## Pt2Ti9N8 (R-3m)
r2SCAN, harmonic results
r2SCAN-calculated lowest optical vibrational frequency at Γ (minus sign for imaginary modes): 42 cm^-1
r2SCAN wavenumber of the highest optical mode at Γ excluding the non-analytical term: 601 cm^-1
softest cell-doubling zone-boundary phonon in r2SCAN (imaginary frequencies given as negative): 25 cm^-1
softest unstable phonon frequency calculated with the r2SCAN functional (negative, or 0 if there is none): 0 cm^-1
highest phonon frequency calculated with r2SCAN: 608 cm^-1
r²SCAN mean phonon frequency: 360 cm^-1

## Ni2BiO6 (P-31m, trigonal)
r2SCAN, harmonic results
r2SCAN-calculated lowest optical vibrational frequency at Γ (minus sign for imaginary modes): 142 cm^-1
r2SCAN wavenumber of the highest optical mode at Γ excluding the non-analytical term: 633 cm^-1
softest cell-doubling zone-boundary phonon in r2SCAN (imaginary frequencies given as negative): -113 cm^-1
softest unstable phonon frequency calculated with the r2SCAN functional (negative, or 0 if there is none): -113 cm^-1
highest phonon frequency calculated with r2SCAN: 633 cm^-1

## ScRh3Ge2 (Imma)
r2SCAN, harmonic results
r2SCAN-calculated lowest optical vibrational frequency at Γ (minus sign for imaginary modes): 38 cm^-1
r2SCAN wavenumber of the highest optical mode at Γ excluding the non-analytical term: 308 cm^-1
softest cell-doubling zone-boundary phonon in r2SCAN (imaginary frequencies given as negative): -20 cm^-1
softest unstable phonon frequency calculated with the r2SCAN functional (negative, or 0 if there is none): -20 cm^-1
highest phonon frequency calculated with r2SCAN: 329 cm^-1

## BeNaN (Cmce, orthorhombic)
r2SCAN, harmonic results
r2SCAN-calculated lowest optical vibrational frequency at Γ (minus sign for imaginary modes): 92 cm^-1
r2SCAN wavenumber of the highest optical mode at Γ excluding the non-analytical term: 1002 cm^-1
softest cell-doubling zone-boundary phonon in r2SCAN (imaginary frequencies given as negative): 70 cm^-1
softest unstable phonon frequency calculated with the r2SCAN functional (negative, or 0 if there is none): 0 cm^-1
highest phonon frequency calculated with r2SCAN: 1068 cm^-1
r²SCAN mean phonon frequency: 461 cm^-1

## La5RhTe4 (P4/nmm)
r2SCAN+rVV10, harmonic results
r2SCAN-calculated lowest optical vibrational frequency at Γ (minus sign for imaginary modes): 16 cm^-1
r2SCAN wavenumber of the highest optical mode at Γ excluding the non-analytical term: 154 cm^-1
softest cell-doubling zone-boundary phonon in r2SCAN (imaginary frequencies given as negative): -32 cm^-1
softest unstable phonon frequency calculated with the r2SCAN functional (negative, or 0 if there is none): -32 cm^-1
highest phonon frequency calculated with r2SCAN: 154 cm^-1

## Bi2Ta4Hf2Na (I4/mmm, tetragonal)
r2SCAN, harmonic results
r2SCAN-calculated lowest optical vibrational frequency at Γ (minus sign for imaginary modes): 25 cm^-1
r2SCAN wavenumber of the highest optical mode at Γ excluding the non-analytical term: 160 cm^-1
softest cell-doubling zone-boundary phonon in r2SCAN (imaginary frequencies given as negative): 10 cm^-1
softest unstable phonon frequency calculated with the r2SCAN functional (negative, or 0 if there is none): 0 cm^-1
highest phonon frequency calculated with r2SCAN: 160 cm^-1
r²SCAN mean phonon frequency: 105 cm^-1

## CaTeF6 (Fm-3m, cubic)
r2SCAN, harmonic results
r2SCAN-calculated lowest optical vibrational frequency at Γ (minus sign for imaginary modes): -20 cm^-1
r2SCAN wavenumber of the highest optical mode at Γ excluding the non-analytical term: 577 cm^-1
softest cell-doubling zone-boundary phonon in r2SCAN (imaginary frequencies given as negative): -102 cm^-1
softest unstable phonon frequency calculated with the r2SCAN functional (negative, or 0 if there is none): -102 cm^-1
highest phonon frequency calculated with r2SCAN: 580 cm^-1

## Ga2Co4Sc9Si (P4/mmm, tetragonal)
r2SCAN, harmonic results
r2SCAN-calculated lowest optical vibrational frequency at Γ (minus sign for imaginary modes): 86 cm^-1
r2SCAN wavenumber of the highest optical mode at Γ excluding the non-analytical term: 287 cm^-1
softest cell-doubling zone-boundary phonon in r2SCAN (imaginary frequencies given as negative): 37 cm^-1
softest unstable phonon frequency calculated with the r2SCAN functional (negative, or 0 if there is none): 0 cm^-1
highest phonon frequency calculated with r2SCAN: 294 cm^-1
r²SCAN mean phonon frequency: 178 cm^-1

## NbO(AsO4) (Pnma)
r2SCAN, harmonic results
r2SCAN-calculated lowest optical vibrational frequency at Γ (minus sign for imaginary modes): 19 cm^-1
r2SCAN wavenumber of the highest optical mode at Γ excluding the non-analytical term: 1011 cm^-1
softest cell-doubling zone-boundary phonon in r2SCAN (imaginary frequencies given as negative): 33 cm^-1
softest unstable phonon frequency calculated with the r2SCAN functional (negative, or 0 if there is none): 0 cm^-1
highest phonon frequency calculated with r2SCAN: 1017 cm^-1
r²SCAN mean phonon frequency: 413 cm^-1

## HfAl2Ge (I4/mmm)
r2SCAN, harmonic results
r2SCAN-calculated lowest optical vibrational frequency at Γ (minus sign for imaginary modes): 91 cm^-1
r2SCAN wavenumber of the highest optical mode at Γ excluding the non-analytical term: 329 cm^-1
softest cell-doubling zone-boundary phonon in r2SCAN (imaginary frequencies given as negative): 71 cm^-1
softest unstable phonon frequency calculated with the r2SCAN functional (negative, or 0 if there is none): 0 cm^-1
highest phonon frequency calculated with r2SCAN: 372 cm^-1
r²SCAN mean phonon frequency: 196 cm^-1

## ZnBaH4 (Pnma, orthorhombic)
r2SCAN, harmonic results
r2SCAN-calculated lowest optical vibrational frequency at Γ (minus sign for imaginary modes): 44 cm^-1
r2SCAN wavenumber of the highest optical mode at Γ excluding the non-analytical term: 1632 cm^-1
softest cell-doubling zone-boundary phonon in r2SCAN (imaginary frequencies given as negative): 37 cm^-1
softest unstable phonon frequency calculated with the r2SCAN functional (negative, or 0 if there is none): 0 cm^-1
highest phonon frequency calculated with r2SCAN: 1639 cm^-1
r²SCAN mean phonon frequency: 663 cm^-1

## MoCu3AsSe3 (R3m, rhombohedral)
r2SCAN, harmonic results
r2SCAN-calculated lowest optical vibrational frequency at Γ (minus sign for imaginary modes): 80 cm^-1
r2SCAN wavenumber of the highest optical mode at Γ excluding the non-analytical term: 324 cm^-1
softest cell-doubling zone-boundary phonon in r2SCAN (imaginary frequencies given as negative): 40 cm^-1
softest unstable phonon frequency calculated with the r2SCAN functional (negative, or 0 if there is none): 0 cm^-1
highest phonon frequency calculated with r2SCAN: 328 cm^-1
r²SCAN mean phonon frequency: 169 cm^-1

## Pt2Rh3Ge (P3m1, trigonal)
r2SCAN+rVV10, harmonic results
r2SCAN-calculated lowest optical vibrational frequency at Γ (minus sign for imaginary modes): -74 cm^-1
r2SCAN wavenumber of the highest optical mode at Γ excluding the non-analytical term: 264 cm^-1
softest cell-doubling zone-boundary phonon in r2SCAN (imaginary frequencies given as negative): -73 cm^-1
softest unstable phonon frequency calculated with the r2SCAN functional (negative, or 0 if there is none): -74 cm^-1
highest phonon frequency calculated with r2SCAN: 264 cm^-1

## Bi3SbSe6 (P2_1/m, monoclinic)
r2SCAN+rVV10, harmonic results
r2SCAN-calculated lowest optical vibrational frequency at Γ (minus sign for imaginary modes): 15 cm^-1
r2SCAN wavenumber of the highest optical mode at Γ excluding the non-analytical term: 205 cm^-1
softest cell-doubling zone-boundary phonon in r2SCAN (imaginary frequencies given as negative): 8 cm^-1
softest unstable phonon frequency calculated with the r2SCAN functional (negative, or 0 if there is none): 0 cm^-1
highest phonon frequency calculated with r2SCAN: 208 cm^-1
r²SCAN mean phonon frequency: 105 cm^-1

## W6Y3Sr4Ba2N18 (Immm, orthorhombic)
r2SCAN, harmonic results
r2SCAN-calculated lowest optical vibrational frequency at Γ (minus sign for imaginary modes): 68 cm^-1
r2SCAN wavenumber of the highest optical mode at Γ excluding the non-analytical term: 850 cm^-1
softest cell-doubling zone-boundary phonon in r2SCAN (imaginary frequencies given as negative): 35 cm^-1
softest unstable phonon frequency calculated with the r2SCAN functional (negative, or 0 if there is none): 0 cm^-1
highest phonon frequency calculated with r2SCAN: 907 cm^-1
r²SCAN mean phonon frequency: 329 cm^-1

## SnBaAs2 (I4/mcm, tetragonal)
r2SCAN, harmonic results
r2SCAN-calculated lowest optical vibrational frequency at Γ (minus sign for imaginary modes): 53 cm^-1
r2SCAN wavenumber of the highest optical mode at Γ excluding the non-analytical term: 218 cm^-1
softest cell-doubling zone-boundary phonon in r2SCAN (imaginary frequencies given as negative): 36 cm^-1
softest unstable phonon frequency calculated with the r2SCAN functional (negative, or 0 if there is none): 0 cm^-1
highest phonon frequency calculated with r2SCAN: 218 cm^-1
r²SCAN mean phonon frequency: 122 cm^-1

## LaPd3Al2 (P6/mmm)
r2SCAN, harmonic results
r2SCAN-calculated lowest optical vibrational frequency at Γ (minus sign for imaginary modes): -26 cm^-1
r2SCAN wavenumber of the highest optical mode at Γ excluding the non-analytical term: 331 cm^-1
softest cell-doubling zone-boundary phonon in r2SCAN (imaginary frequencies given as negative): -44 cm^-1
softest unstable phonon frequency calculated with the r2SCAN functional (negative, or 0 if there is none): -44 cm^-1
highest phonon frequency calculated with r2SCAN: 352 cm^-1

## Cd2TeSe (I-42d, tetragonal)
r2SCAN, harmonic results
r2SCAN-calculated lowest optical vibrational frequency at Γ (minus sign for imaginary modes): 39 cm^-1
r2SCAN wavenumber of the highest optical mode at Γ excluding the non-analytical term: 178 cm^-1
softest cell-doubling zone-boundary phonon in r2SCAN (imaginary frequencies given as negative): 31 cm^-1
softest unstable phonon frequency calculated with the r2SCAN functional (negative, or 0 if there is none): 0 cm^-1
highest phonon frequency calculated with r2SCAN: 192 cm^-1
r²SCAN mean phonon frequency: 110 cm^-1

## IrY3 (Pnma, orthorhombic)
r2SCAN, harmonic results
r2SCAN-calculated lowest optical vibrational frequency at Γ (minus sign for imaginary modes): -23 cm^-1
r2SCAN wavenumber of the highest optical mode at Γ excluding the non-analytical term: 191 cm^-1
softest cell-doubling zone-boundary phonon in r2SCAN (imaginary frequencies given as negative): 11 cm^-1
softest unstable phonon frequency calculated with the r2SCAN functional (negative, or 0 if there is none): -23 cm^-1
highest phonon frequency calculated with r2SCAN: 193 cm^-1

## LaCa2SbO6 (P2_1/c, monoclinic)
r2SCAN, harmonic results
r2SCAN-calculated lowest optical vibrational frequency at Γ (minus sign for imaginary modes): 50 cm^-1
r2SCAN wavenumber of the highest optical mode at Γ excluding the non-analytical term: 693 cm^-1
softest cell-doubling zone-boundary phonon in r2SCAN (imaginary frequencies given as negative): -67 cm^-1
softest unstable phonon frequency calculated with the r2SCAN functional (negative, or 0 if there is none): -67 cm^-1
highest phonon frequency calculated with r2SCAN: 704 cm^-1

## Be3ZnTe4 (P3m1, trigonal)
r2SCAN+rVV10, harmonic results
r2SCAN-calculated lowest optical vibrational frequency at Γ (minus sign for imaginary modes): 19 cm^-1
r2SCAN wavenumber of the highest optical mode at Γ excluding the non-analytical term: 499 cm^-1
softest cell-doubling zone-boundary phonon in r2SCAN (imaginary frequencies given as negative): 9 cm^-1
softest unstable phonon frequency calculated with the r2SCAN functional (negative, or 0 if there is none): 0 cm^-1
highest phonon frequency calculated with r2SCAN: 506 cm^-1
r²SCAN mean phonon frequency: 239 cm^-1

## Y5AlSi6O21 (C2)
r2SCAN, harmonic results
r2SCAN-calculated lowest optical vibrational frequency at Γ (minus sign for imaginary modes): 65 cm^-1
r2SCAN wavenumber of the highest optical mode at Γ excluding the non-analytical term: 1088 cm^-1
softest cell-doubling zone-boundary phonon in r2SCAN (imaginary frequencies given as negative): 50 cm^-1
softest unstable phonon frequency calculated with the r2SCAN functional (negative, or 0 if there is none): 0 cm^-1
highest phonon frequency calculated with r2SCAN: 1124 cm^-1
r²SCAN mean phonon frequency: 463 cm^-1

## Sr5Ge2Te2 (Cmce, orthorhombic)
r2SCAN+rVV10, harmonic results
r2SCAN-calculated lowest optical vibrational frequency at Γ (minus sign for imaginary modes): 54 cm^-1
r2SCAN wavenumber of the highest optical mode at Γ excluding the non-analytical term: 173 cm^-1
softest cell-doubling zone-boundary phonon in r2SCAN (imaginary frequencies given as negative): 27 cm^-1
softest unstable phonon frequency calculated with the r2SCAN functional (negative, or 0 if there is none): 0 cm^-1
highest phonon frequency calculated with r2SCAN: 174 cm^-1
r²SCAN mean phonon frequency: 107 cm^-1

## LiBeVO4 (I-4)
r2SCAN, harmonic results
r2SCAN-calculated lowest optical vibrational frequency at Γ (minus sign for imaginary modes): 228 cm^-1
r2SCAN wavenumber of the highest optical mode at Γ excluding the non-analytical term: 890 cm^-1
softest cell-doubling zone-boundary phonon in r2SCAN (imaginary frequencies given as negative): 83 cm^-1
softest unstable phonon frequency calculated with the r2SCAN functional (negative, or 0 if there is none): 0 cm^-1
highest phonon frequency calculated with r2SCAN: 986 cm^-1
r²SCAN mean phonon frequency: 470 cm^-1